DFT results

When an In atom (bonded to 4 O and 1 H; to 5 O without the defect; 1.90 Å from the defect) at an O vacancy holding one H (charge +1; as H on metal; the missing O was bonded to 2 In and 1 Ga; nearest metals In at 2.0 Å, Ga at 2.0 Å, In at 2.1 Å, Ga at 3.0 Å and In at 3.5 Å) in amorphous InGaZnO4 of low density (5.24 g/cm³) is calculated with r²SCAN (remark: such values missed their lab check, which had only other elements; a learned potential made the glass), the quadrupole coupling constant C_Q of ¹¹⁵In is 284 MHz and the electric-field-gradient (EFG) asymmetry η is 0.28.
We ran LAK on r2SCAN geometries on an In atom (bonded to 6 O at 2.12 to 2.31 Å) in amorphous phase of In-Ga-Zn-O with 4:2:3 cation stoichiometry (defect-free, quenched sample 3) (remark: such values missed their lab check, which had only other elements; a learned potential made the glass) and found that its quadrupole coupling constant C_Q of ¹¹⁵In is 109 MHz.
We ran r²SCAN on an In atom (bonded to 5 O and 1 H; to 6 O without the defect; 1.96 Å from the defect) at an O vacancy holding one H (charge -1; as H on metal; the missing O was bonded to 3 In; nearest metals In at 1.4 Å, In at 1.9 Å, In at 2.3 Å, In at 3.1 Å and In at 3.8 Å) in amorphous In2O3 (remark: such values missed their lab check, which had only other elements; a learned potential made the glass; metals trap two of the electrons, and in HSE06 such forms are almost never as stable as charge +1) and found that its quadrupole coupling constant C_Q of ¹¹⁵In is 293 MHz and its electric-field-gradient (EFG) asymmetry η is 0.38.
We ran HSE06 on r2SCAN geometries on an In atom (bonded to 6 O; 3.68 Å from the defect) at interstitial H (charge -1; as H on metal; nearest metals Zn at 1.7 Å, In at 1.9 Å, Zn at 2.5 Å, Zn at 3.2 Å and In at 3.3 Å) in amorphous In-Zn oxide (In:Zn = 1:1) (remark: such values missed their lab check, which had only other elements; a learned potential made the glass; usually not the lowest form at this charge; the sign means little, as η is near 1) and found that its quadrupole coupling constant C_Q of ¹¹⁵In is -225 MHz.
We ran LAK on r2SCAN geometries on an In atom (bonded to 5 O; to 6 O without the defect; 2.36 Å from the defect) at an O vacancy (charge +2; the missing O was bonded to 3 In and 1 Zn; nearest metals Zn at 2.3 Å, In at 2.3 Å, In at 2.4 Å, In at 2.7 Å and Zn at 3.1 Å) in amorphous phase of In-Ga-Zn-O with 10:1:1 cation stoichiometry (remark: such values missed their lab check, which had only other elements; a learned potential made the glass) and found that its quadrupole coupling constant C_Q of ¹¹⁵In is 351 MHz.
When an In atom (bonded to 5 O; 3.77 Å from the defect) at an O vacancy (charge 0; the missing O was bonded to 2 In and 1 Ga; nearest metals In at 1.7 Å, In at 2.3 Å, Ga at 2.4 Å, Ga at 3.1 Å and Zn at 3.5 Å) in amorphous phase of In-Ga-Zn-O with 3:1:2 cation stoichiometry is calculated with HSE06 on r2SCAN geometries (remark: such values missed their lab check, which had only other elements; a learned potential made the glass; it may ionize in a larger cell), the quadrupole coupling constant C_Q of ¹¹⁵In is -340 MHz.
When an In atom (bonded to 5 O; to 6 O without the defect; 2.66 Å from the defect) at an O vacancy (charge 0; the missing O was bonded to 3 In and 1 Zn; nearest metals In at 2.0 Å, In at 2.0 Å, In at 2.7 Å, Zn at 2.7 Å and Zn at 2.9 Å) in amorphous In-Zn-O with In:Zn = 1:3 is calculated with LAK on r2SCAN geometries (remark: such values missed their lab check, which had only other elements; a learned potential made the glass; it may ionize in a larger cell), the quadrupole coupling constant C_Q of ¹¹⁵In is 248 MHz.
When an In atom (bonded to 6 O at 2.06 to 2.57 Å) in amorphous In-Ga-O with In:Ga = 2:1 (defect-free, quenched sample 1) is calculated with LAK on r2SCAN geometries (remark: such values missed their lab check, which had only other elements; a learned potential made the glass), the quadrupole coupling constant C_Q of ¹¹⁵In is 225 MHz.
When an In atom (bonded to 5 O; 3.73 Å from the defect) at an O vacancy holding two H (charge 0; as two H on metals; the missing O was bonded to 1 Ga and 3 Zn; nearest metals Zn at 1.7 Å, Zn at 1.9 Å, Zn at 1.9 Å, Ga at 2.4 Å and In at 3.5 Å) in amorphous phase of In-Ga-Zn-O with 1:2:1 cation stoichiometry is calculated with LAK on r2SCAN geometries (remark: such values missed their lab check, which had only other elements; a learned potential made the glass; includes a lasting rearrangement of the glass), the quadrupole coupling constant C_Q of ¹¹⁵In is 114 MHz.
When an In atom (bonded to 5 O at 2.09 to 2.27 Å) (the higher in coupling of 2 such) in amorphous In-Ga-Zn oxide (In:Ga:Zn = 2:2:1) (defect-free, quenched sample 7) is calculated with r²SCAN (remark: such values missed their lab check, which had only other elements; a learned potential made the glass), the quadrupole coupling constant C_Q of ¹¹⁵In is 328 MHz and the electric-field-gradient (EFG) asymmetry η is 0.64.
We ran r²SCAN on an In atom (bonded to 6 O at 2.09 to 2.32 Å) in amorphous In-Ga-O with In:Ga = 1:1 (defect-free, quenched sample 1) (remark: such values missed their lab check, which had only other elements; a learned potential made the glass) and found that its quadrupole coupling constant C_Q of ¹¹⁵In is 252 MHz and its electric-field-gradient (EFG) asymmetry η is 0.23.
When an In atom (bonded to 5 O; 3.22 Å from the defect) at an O vacancy holding one H (charge +1; as H on metal; the missing O was bonded to 3 In and 1 Zn; nearest metals Zn at 1.8 Å, In at 2.2 Å, In at 2.4 Å, In at 2.6 Å and In at 3.2 Å) in amorphous phase of In-Ga-Zn-O with 2:1:2 cation stoichiometry is calculated with HSE06 on r2SCAN geometries (remark: such values missed their lab check, which had only other elements; a learned potential made the glass; the sign means little, as η is near 1), the quadrupole coupling constant C_Q of ¹¹⁵In is -198 MHz.